Calculated properties

Crystal & Symmetry & System & Theory & Result \\
\hline
Cd2SeTe & P3m1 & (11-20) surface, 9.1 Å film & r2SCAN & specific surface energy 0.24 J m-2 \\
Ta1 Ti1 & Pm$\bar{3}$m, #221 & - & PBE & density 10.83 g/cm3; mean distance to the closest neighbouring atom 2.835 Å; average distance d$_{avg}$ from Ta to the 8 nearest atoms 2.835 Å; average distance d$_{avg}$ from Ti to the 8 nearest atoms 2.835 Å \\